First-principles data

Formula & Space group & Case & Theory & Remark & Surface energy per unit area [J/m^2] \\
\hline
K2AgTaS4 & Fddd & (010) surface, 13.5 Å film & LDA & doubtful: it includes the strain energy of another functional's geometry & 0.2 \\
Mo₄W₃ (001) surface & C2/m & t_film = 15.7 Å & PBE & - & 3.2 \\
GdScO3 & Pnma & (001) surface, 10.9 Å film & rigid-ion Morse (force field) & - & 1.4 \\
elpasolite-type InAgCs₂F₆ (110) surface & - & t_film = 6.4 Å & PBEsol & - & 0.3 \\